| crystal | case | functional | remark | infrared intensity (per cell, summed over both in-plane directions) [km/mol] |
|---|---|---|---|---|
| clean Si0.25Ge0.75(001)-2×1 | band of the antisymmetric deformation of SiH3 bonded to Si (2 modes per cell) at the reacting site after the step SiH4(g) → SiH3* + H* (at the two atoms of one dimer (bare Si and bare Si)), cell area 2.5 nm² | PBEsol | not checked against measurements; the product may have lower forms; rough, from few k-points | 110 |